First-principles data

The (100) face of AuBa2 in I4/mcm (3.9 Å film) was studied in HSEsol (remark: doubtful: it includes the strain energy of another functional's geometry), where its surface energy equals 0.42 J/m².
Within PET-OMat-S (machine-learned potential), the (010) face of Sn3Pd2RhY2La in Amm2 (12.9 Å film) is found to have a surface energy of 1.07 J/m².
Within HSE06, the (110) face of Ga2CuBa in Cmcm (7.8 Å film) is found to have a calculated band gap of 0.00 eV.
The v(Ge)^{0} defect (9-fold site) in Pt2Ca3Ge3 in P21/m (32-atom cell) was studied in r²SCAN, where its density of states within about 0.4 eV of the Fermi level equals 0.470 states/eV per atom.